Computed values

Q: What does r2SCAN+SOC give for Zr2Nb3MoN6 (space group Amm2)?
A: The electronic density of states near the Fermi level (within about 0.4 eV) is 0.331 states/eV per atom.

Q: What does vdW-DF2 give for the point defect Ti_Hf (next to 9 Au and 1 Pd) in Hf2PdAu3 (space group P4mm) (on 1 of 8 sublattice sites)?
A: The electronic density of states near the Fermi level (within about 0.4 eV) is 0.418 states/eV per atom.

Q: What does r2SCAN+SOC give for the neutral point defect Te_Pd in Pd2Te3 (space group R-3m) (35-atom supercell)?
A: The electronic density of states near the Fermi level (within about 0.4 eV) is 0.518 states/eV per atom.

Task: estimate the r2SCAN result for the point defect Lu_Ta (site 2 of 2) in 4H(b)-TaSe2 (on 1 of 12 sublattice sites).
Answer: electronic density of states near the Fermi level (within about 0.4 eV) 0.503 states/eV per atom

Q: What does PBEsol give for a neutral Ca vacancy in Ca2CoIn8 (space group P4/mmm) (33-atom cell)?
A: The electronic density of states near the Fermi level (within about 0.4 eV) is 0.491 states/eV per atom.

Task: estimate the HSE06 result for the point defect Ga_Au in δ-AuSn (space group P6_3/mmc) (12.5% Ga substitution).
Answer: electronic density of states near the Fermi level (within about 0.4 eV) 0.337 states/eV per atom

Q: What does r2SCAN+SOC give for the point defect Ag_Pt (9-fold site) in HfPt2NiSi4 (space group Pm) (on 1 of 8 sublattice sites)?
A: The electronic density of states near the Fermi level (within about 0.4 eV) is 0.344 states/eV per atom.

Q: What does r2SCAN+SOC give for a neutral Ba interstitial in BaSi2 (space group P6/mmm) (36-atom cell)?
A: The electronic density of states near the Fermi level (within about 0.4 eV) is 0.457 states/eV per atom.

Task: estimate the HISS result for Nb2C (space group Pbcn).
Answer: electronic density of states near the Fermi level (within about 0.4 eV) 0.298 states/eV per atom

Q: What does MS-B86bl give for the neutral point defect V_As (next to 2 Ca, 1 Hf and 3 Y) in CaY2HfAs4 (space group P2/m) (32-atom supercell)?
A: The electronic density of states near the Fermi level (within about 0.4 eV) is 0.228 states/eV per atom.

Task: estimate the HISS result for the point defect Zr_Hf in Hf2AlGe4 (space group P-4m2) (on 1 of 8 sublattice sites).
Answer: electronic density of states near the Fermi level (within about 0.4 eV) 0.222 states/eV per atom

Task: estimate the rSCAN result for the point defect H_O (next to 2 Nb and 1 V) in VNbO4 (space group P-42_1m) (12.5% H substitution).
Answer: electronic density of states near the Fermi level (within about 0.4 eV) 0.246 states/eV per atom, near-EF spin polarization 96.71 %, total spin magnetic moment of the cell 5 μB and maximum atom-resolved spin moment 2.121 μB